Formula  Case  Functional  Result
gaseous GeH(OCH3)3  -  ωB97X-D3(BJ)  permanent electric dipole moment (μ) 1.61 D
gaseous Hf2(C8H14NO2)2(OiPr)6 (C8H14NO2 has SMILES COCCN=C(C)C=C(C)[O-])  from the crystal with space group P-1, 1 formula unit per primitive cell, hypothetical packing copied from the Zr analogue  rev-vdW-DF2  net dipole moment 0.00 D; lowest harmonic vibrational frequency 20 cm⁻¹; average length of the Hf–O bonds 2.067 Å; average length of the Hf–N bonds 2.332 Å; mean Hf–Hf distance across the bridging ligands 3.528 Å
gaseous IrCp(CO)(NCMe)  name: (acetonitrile)(carbonyl)(cyclopentadienyl)iridium  ωB97M-V without VV10//ωB97X-D3(BJ)  magnitude of the dipole moment 3.75 D
gaseous In((CH3)3CNH)F2  -  ωB97X-D3(BJ)  permanent electric dipole moment (μ) 4.59 D
gaseous MoCpBr(CO)2  -  ωB97X-D3(BJ)  permanent electric dipole moment (μ) 5.05 D
gaseous IrH(CH3O)(EtCp)(CO)  -  ωB97X-D3(BJ)  permanent electric dipole moment (μ) 3.51 D
gaseous Fe(C6H8P)(C5H5) (C6H8P has SMILES PCc1cc[cH-]c1)  from the crystal structure (P21/c, Z = 4, primitive cell)  rev-vdW-DF2  net dipole moment 1.03 D; lowest harmonic vibrational frequency 34 cm⁻¹; average length of the Fe–C bonds 2.034 Å
gaseous SiBr2F2  -  ωB97X-D3(BJ)  permanent electric dipole moment (μ) 0.81 D
gaseous SnF2  -  ωB97X-D3(BJ)  permanent electric dipole moment (μ) 3.76 D
gaseous BMe2(NiPr2)  name: (diisopropylamino)dimethylborane  ωB97M-V without VV10//ωB97X-D3(BJ)  magnitude of the dipole moment 1.37 D
gaseous Ta(C15H28N3)2(C3H9NSi)(NMe2) (C15H28N3 has SMILES CN(C)C(=NC1CCCCC1)[N-]C1CCCCC1, C3H9NSi has SMILES C[Si](C)(C)[N-2])  from the crystal with space group P21/c, 4 formula units per primitive cell  rev-vdW-DF2  net dipole moment 3.55 D; average length of the Ta–N bonds 2.146 Å
gaseous Se(OiPr)2  name: diisopropoxoselenium  ωB97M-V without VV10//ωB97X-D3(BJ)  magnitude of the dipole moment 0.49 D